First-principles data

We ran r2SCAN+rVV10 on BeTlBr3 (space group C2/m, No. 12) and found that its distance to the next valence band is 0.02 eV.
We ran r2SCAN+rVV10 on C14H24N2O16S2 (space group P-1, No. 2) and found that its distance to the next valence band is 0.09 eV.
We ran r2SCAN+rVV10 on Rb6O2Se (space group C2/m, No. 12) and found that its distance to the next valence band is 0.00 eV.
When Ba2MgAl2As4 (space group C2/m) is calculated with r2SCAN+rVV10, the distance to the next valence band is 1.04 eV.
When Al2B12H12 (space group Fm-3) is calculated with r²SCAN, the distance to the next valence band is 0.56 eV.
We ran r2SCAN+rVV10 on HgCaNa2Sb2 (space group Pmc21, No. 26) and found that its distance to the next valence band is 0.13 eV.
We ran r²SCAN on MgAl10O16 (space group R3m) and found that its distance to the next valence band is 0.08 eV.
We ran r²SCAN on NpCa4N5 (space group I4/m, No. 87) and found that its distance to the next valence band is 0.00 eV.
We ran r²SCAN on Cs2SnGe3O9 (space group P63/m) and found that its distance to the next valence band is 0.00 eV.
When C11H8ClN3O (space group P-1, No. 2) is calculated with r2SCAN+rVV10, the distance to the next valence band is 0.21 eV.
When CaSiP2 (space group I-42d, No. 122) is calculated with r²SCAN, the distance to the next valence band is 1.17 eV.
We ran r2SCAN+rVV10 on ordered Rb0.25K0.5Na0.25Cl (space group Cmcm, No. 63) and found that its distance to the next valence band is 0.00 eV.
We ran r2SCAN+rVV10 on LiPbP (space group R-3m) and found that its distance to the next valence band is 1.24 eV.
We ran r2SCAN+rVV10 on (NH4)3Ta2(NH)3Cl7 (space group Cmcm) and found that its distance to the next valence band is 0.00 eV.
We ran r2SCAN+rVV10 on GaTlK2I4 (space group P2/m, No. 10) and found that its distance to the next valence band is 0.03 eV.
We ran r²SCAN on SnTiZr2O8 (space group P2, No. 3) and found that its distance to the next valence band is 0.08 eV.
When C16H15BrN2S2 (space group P-1, No. 2) is calculated with r2SCAN+rVV10, the distance to the next valence band is 0.03 eV.
When Cs2Sb4O11 (space group C2/m, No. 12) is calculated with r²SCAN, the distance to the next valence band is 0.00 eV.
When C19H14N2O4 (space group P-1) is calculated with r2SCAN+rVV10, the distance to the next valence band is 0.00 eV.
When C6H7NO5 (space group P-1, No. 2) is calculated with r2SCAN+rVV10, the distance to the next valence band is 0.00 eV.
When TaNbO5 (space group P21/c) is calculated with r²SCAN, the distance to the next valence band is 0.00 eV.
When HfH2Po (space group R3m, No. 160) is calculated with r²SCAN, the distance to the next valence band is 0.59 eV.
When BaBiO5N (space group Cm, No. 8) is calculated with r²SCAN, the distance to the next valence band is 0.43 eV.
We ran r2SCAN+rVV10 on C7H6Cl4N2O2 (space group Cc, No. 9) and found that its distance to the next valence band is 0.00 eV.